First-principles data

Task: estimate the PET-MAD-S 1.6 (machine-learned potential) result for Rh substituting for Ge in Cu2ZnGeTe4 (space group I-42m) (1 in 5).
Answer: substitution energy E_sub 0.8 eV

Q: What does HSE06 give for the (10-10) surface of Y2SiSe (space group R-3m) (4.7 Å film)?
A: The density of states within about 0.2 eV of the Fermi energy is 0.387 states/eV per atom.

Task: estimate the r²SCAN result for the (100) surface of Sr2Ag2NiO2Se2 (space group I4/mmm) (4.0 Å film).
Answer: magnetization M 0.2 Bohr magnetons per atom

Task: estimate the PBEsol result for the neutral germanium vacancy in Lu2Ge2O7 (space group C2/m, no. 12) (33-atom simulation cell, with respect to the elemental phases).
Answer: formation enthalpy 12.3 eV

Task: estimate the rev-vdW-DF2 result for a rhodium-for-ruthenium substitution in RuMg2H4 (space group Cmcm, no. 63) (1-in-8 replacement) (remark: doubtful: it includes the strain energy of another functional's geometry).
Answer: substitution energy E_sub 0.3 eV

Task: estimate the PBEsol result for a two-dimensional structure of AmOBr (remark: doubtful).
Answer: WF 5.3 eV

Task: estimate the HSE06 result for the (010) surface of W6NbTa (space group Imm2, no. 44) (slab thickness = 4.5 Å).
Answer: calculated bandgap energy 0.0 eV

Task: estimate the optB88-vdW result for a neutral Ta interstitial in Ta3RuSe8 (space group Cm) (24-atom cell, from the pure elements) (remark: doubtful: it includes the strain energy of another functional's geometry).
Answer: formation enthalpy 0.6 eV

Task: estimate the r²SCAN result for SnZnCa (space group P63mc, no. 186).
Answer: density of states within about 0.4 eV of the Fermi energy 0.099 states/eV per atom

Q: What does WC give for Mo substituting for Cr (4-fold site) in MgCr5Se8 (space group I-4m2) (1 in 10) (remark: doubtful: the average over energy may be far from the value at the Fermi level itself, and can even change the other way)?
A: The density of states within about 0.4 eV of the Fermi energy is 0.340 states/eV per atom and the degree of spin polarisation around EF is 70.13 %.

Task: estimate the r2SCAN+rVV10 result for a phosphorus-for-germanium substitution in alpha-quartz GeO2 (1-in-9 replacement).
Answer: substitution energy E_sub 0.3 eV

Q: What does HSEsol give for a hafnium-for-tantalum substitution (next to 4 Ga, 8 Ta and 3 Zr) in Ga2Ta3Zr (space group Fmm2, no. 42) (1-in-18 replacement)?
A: The density of states within about 0.4 eV of the Fermi energy is 0.353 states/eV per atom.

Task: estimate the HSEsol result for the (100) surface of AlAu2Ti5 (space group I4/mmm, no. 139) (slab thickness = 6.0 Å).
Answer: calculated bandgap energy 0.0 eV

Q: What does TASK give for the (11-20) surface of RbBrF6 (space group R-3m, no. 166) (slab thickness = 7.8 Å)?
A: The E_vac − E_VBM is 8.4 eV.

Q: What does r²SCAN give for Ti substituting for Nb (next to 8 Mo and 6 Nb) in Nb4Mo5 (space group P-3m1) (1 in 16)?
A: The substitution energy E_sub is 0.0 eV.

Task: estimate the rMS-RPBEl result for the neutral aluminum vacancy (next to 4 As) in Al5As3Se3 (space group Pm, no. 6) (33 atoms per supercell) (remark: doubtful: the moment doesn't fit the electron count, so bands are partly filled on this k-mesh).
Answer: M_tot per cell 2.666 μ_B and maximum local spin moment 0.254 μ_B